{"formula": "V3O2F6", "sg": "#2", "xc": "r2SCAN+U shifted to the HSE06 gap", "computed excess of the optical onset over the energy gap [eV]": 0.10, "threshold energy for direct absorption of 10 per micrometer [eV]": 2.39, "optical absorption coefficient for vertical transitions at a wavelength of 589 nm [per μm]": 0.00, "ideal solar cell efficiency η (thickness L = 0.5 μm, direct absorption) [%]": 16.3}
{"formula": "Na2BaWF8", "sg": "#2", "xc": "r2SCAN+U shifted to the HSE06 gap", "computed excess of the optical onset over the energy gap [eV]": 1.24, "threshold energy for direct absorption of 10 per micrometer [eV]": 6.36, "optical absorption coefficient for vertical transitions at a wavelength of 589 nm [per μm]": 0.00, "ideal solar cell efficiency η (thickness L = 0.5 μm, direct absorption) [%]": 0.5}
{"formula": "CeMgPN", "sg": "#166", "xc": "r2SCAN shifted to the HSE06 gap", "computed excess of the optical onset over the energy gap [eV]": 0.18, "threshold energy for direct absorption of 10 per micrometer [eV]": 2.10, "optical absorption coefficient for vertical transitions at a wavelength of 589 nm [per μm]": 10, "ideal solar cell efficiency η (thickness L = 0.5 μm, direct absorption) [%]": 23.0}
{"formula": "Mn2Fe5Si8O24", "sg": "Pnnm", "xc": "r2SCAN+U shifted to the HSE06 gap", "computed excess of the optical onset over the energy gap [eV]": 0.11, "threshold energy for direct absorption of 10 per micrometer [eV]": 4.66, "optical absorption coefficient for vertical transitions at a wavelength of 589 nm [per μm]": 0.00, "ideal solar cell efficiency η (thickness L = 0.5 μm, direct absorption) [%]": 14.0}
{"formula": "C4H12AgNSe5", "sg": "#9", "xc": "r2SCAN+rVV10 shifted to the HSE06 gap", "computed excess of the optical onset over the energy gap [eV]": 0.06, "threshold energy for direct absorption of 10 per micrometer [eV]": 2.40, "optical absorption coefficient for vertical transitions at a wavelength of 589 nm [per μm]": 0.84, "ideal solar cell efficiency η (thickness L = 0.5 μm, direct absorption) [%]": 20.9}
{"formula": "Rb2NaFeO4", "sg": "#5", "xc": "r2SCAN+U shifted to the HSE06 gap", "computed excess of the optical onset over the energy gap [eV]": 0.10, "threshold energy for direct absorption of 10 per micrometer [eV]": 2.84, "optical absorption coefficient for vertical transitions at a wavelength of 589 nm [per μm]": 0.00, "ideal solar cell efficiency η (thickness L = 0.5 μm, direct absorption) [%]": 8.4}
{"formula": "Th2PON", "sg": "#156", "xc": "r2SCAN shifted to the HSE06 gap", "computed excess of the optical onset over the energy gap [eV]": 0.42, "threshold energy for direct absorption of 10 per micrometer [eV]": 2.69, "optical absorption coefficient for vertical transitions at a wavelength of 589 nm [per μm]": 0.00, "ideal solar cell efficiency η (thickness L = 0.5 μm, direct absorption) [%]": 12.4}
{"formula": "Pb2GeBr6", "sg": "#162", "xc": "r2SCAN shifted to the HSE06 gap with spin–orbit coupling", "computed excess of the optical onset over the energy gap [eV]": 0.37, "threshold energy for direct absorption of 10 per micrometer [eV]": 3.51, "optical absorption coefficient for vertical transitions at a wavelength of 589 nm [per μm]": 0.00, "ideal solar cell efficiency η (thickness L = 0.5 μm, direct absorption) [%]": 5.6}
{"formula": "Sr2Ca2SbAsO", "sg": "#107", "xc": "r2SCAN+rVV10 shifted to the HSE06 gap", "computed excess of the optical onset over the energy gap [eV]": 0.06, "threshold energy for direct absorption of 10 per micrometer [eV]": 2.65, "optical absorption coefficient for vertical transitions at a wavelength of 589 nm [per μm]": 4.6, "ideal solar cell efficiency η (thickness L = 0.5 μm, direct absorption) [%]": 28.2}
{"formula": "Na4ScPu3Se8", "sg": "R-3m", "xc": "r2SCAN+rVV10 shifted to the HSE06 gap", "computed excess of the optical onset over the energy gap [eV]": 0.00, "threshold energy for direct absorption of 10 per micrometer [eV]": 2.66, "optical absorption coefficient for vertical transitions at a wavelength of 589 nm [per μm]": 3.3, "ideal solar cell efficiency η (thickness L = 0.5 μm, direct absorption) [%]": 22.2}
{"formula": "Cs3AcBi2Se6", "sg": "C2/m", "xc": "r2SCAN+rVV10 shifted to the HSE06 gap", "computed excess of the optical onset over the energy gap [eV]": 0.30, "threshold energy for direct absorption of 10 per micrometer [eV]": 3.07, "optical absorption coefficient for vertical transitions at a wavelength of 589 nm [per μm]": 0.00, "ideal solar cell efficiency η (thickness L = 0.5 μm, direct absorption) [%]": 5.1}
{"formula": "ZnVSi2O6", "sg": "#15", "xc": "r2SCAN+U shifted to the HSE06 gap", "computed excess of the optical onset over the energy gap [eV]": 1.64, "threshold energy for direct absorption of 10 per micrometer [eV]": 5.79, "optical absorption coefficient for vertical transitions at a wavelength of 589 nm [per μm]": 0.00, "ideal solar cell efficiency η (thickness L = 0.5 μm, direct absorption) [%]": 2.2}
{"formula": "Ga7Se10", "sg": "R32", "xc": "r2SCAN+rVV10 shifted to the HSE06 gap", "computed excess of the optical onset over the energy gap [eV]": 0.11, "threshold energy for direct absorption of 10 per micrometer [eV]": 3.46, "optical absorption coefficient for vertical transitions at a wavelength of 589 nm [per μm]": 0.00, "ideal solar cell efficiency η (thickness L = 0.5 μm, direct absorption) [%]": 9.0}
{"formula": "SrPdBr4", "sg": "#119", "xc": "r2SCAN+rVV10 shifted to the HSE06 gap", "computed excess of the optical onset over the energy gap [eV]": 0.62, "threshold energy for direct absorption of 10 per micrometer [eV]": 3.64, "optical absorption coefficient for vertical transitions at a wavelength of 589 nm [per μm]": 0.00, "ideal solar cell efficiency η (thickness L = 0.5 μm, direct absorption) [%]": 5.8}
{"formula": "FePaV2O6", "sg": "#1", "xc": "r2SCAN+U shifted to the HSE06 gap", "computed excess of the optical onset over the energy gap [eV]": 0.06, "threshold energy for direct absorption of 10 per micrometer [eV]": 1.86, "optical absorption coefficient for vertical transitions at a wavelength of 589 nm [per μm]": 20, "ideal solar cell efficiency η (thickness L = 0.5 μm, direct absorption) [%]": 24.6}
{"formula": "Au(O2)F", "sg": "C2221", "xc": "r2SCAN+rVV10 shifted to the HSE06 gap", "computed excess of the optical onset over the energy gap [eV]": 0.39, "threshold energy for direct absorption of 10 per micrometer [eV]": 2.38, "optical absorption coefficient for vertical transitions at a wavelength of 589 nm [per μm]": 0.00, "ideal solar cell efficiency η (thickness L = 0.5 μm, direct absorption) [%]": 13.7}
{"formula": "CeCdPN", "sg": "#166", "xc": "r2SCAN shifted to the HSE06 gap", "computed excess of the optical onset over the energy gap [eV]": 0.26, "threshold energy for direct absorption of 10 per micrometer [eV]": 1.75, "optical absorption coefficient for vertical transitions at a wavelength of 589 nm [per μm]": 34, "ideal solar cell efficiency η (thickness L = 0.5 μm, direct absorption) [%]": 25.6}
{"formula": "AgSO4", "sg": "I-4", "xc": "r2SCAN shifted to the HSE06 gap", "computed excess of the optical onset over the energy gap [eV]": 0.18, "threshold energy for direct absorption of 10 per micrometer [eV]": 2.08, "optical absorption coefficient for vertical transitions at a wavelength of 589 nm [per μm]": 27, "ideal solar cell efficiency η (thickness L = 0.5 μm, direct absorption) [%]": 16.6}
{"formula": "BiTe2Br4", "sg": "#2", "xc": "r2SCAN+rVV10 shifted to the HSE06 gap", "computed excess of the optical onset over the energy gap [eV]": 0.01, "threshold energy for direct absorption of 10 per micrometer [eV]": 1.53, "optical absorption coefficient for vertical transitions at a wavelength of 589 nm [per μm]": 10, "ideal solar cell efficiency η (thickness L = 0.5 μm, direct absorption) [%]": 32.7}
{"formula": "GaPSe3S", "sg": "#1", "xc": "r2SCAN+rVV10 shifted to the HSE06 gap", "computed excess of the optical onset over the energy gap [eV]": 0.76, "threshold energy for direct absorption of 10 per micrometer [eV]": 3.54, "optical absorption coefficient for vertical transitions at a wavelength of 589 nm [per μm]": 0.00, "ideal solar cell efficiency η (thickness L = 0.5 μm, direct absorption) [%]": 2.7}
{"formula": "Hg-1223 (Hg-1223)", "xc": "r2SCAN shifted to the HSE06 gap", "computed excess of the optical onset over the energy gap [eV]": 1.02, "threshold energy for direct absorption of 10 per micrometer [eV]": 2.43, "optical absorption coefficient for vertical transitions at a wavelength of 589 nm [per μm]": 0.00, "ideal solar cell efficiency η (thickness L = 0.5 μm, direct absorption) [%]": 7.5}
{"formula": "Th2N3H", "sg": "#156", "xc": "r2SCAN shifted to the HSE06 gap", "computed excess of the optical onset over the energy gap [eV]": 0.75, "threshold energy for direct absorption of 10 per micrometer [eV]": 3.57, "optical absorption coefficient for vertical transitions at a wavelength of 589 nm [per μm]": 0.00, "ideal solar cell efficiency η (thickness L = 0.5 μm, direct absorption) [%]": 2.8}
{"formula": "NaLaSn2Se4", "sg": "#10", "xc": "r2SCAN+rVV10 shifted to the HSE06 gap", "computed excess of the optical onset over the energy gap [eV]": 0.58, "threshold energy for direct absorption of 10 per micrometer [eV]": 2.53, "optical absorption coefficient for vertical transitions at a wavelength of 589 nm [per μm]": 4.0, "ideal solar cell efficiency η (thickness L = 0.5 μm, direct absorption) [%]": 20.0}
{"formula": "C17H14O2", "sg": "#9", "xc": "r2SCAN+rVV10 shifted to the HSE06 gap", "computed excess of the optical onset over the energy gap [eV]": 0.01, "threshold energy for direct absorption of 10 per micrometer [eV]": 2.93, "optical absorption coefficient for vertical transitions at a wavelength of 589 nm [per μm]": 0.00, "ideal solar cell efficiency η (thickness L = 0.5 μm, direct absorption) [%]": 8.7}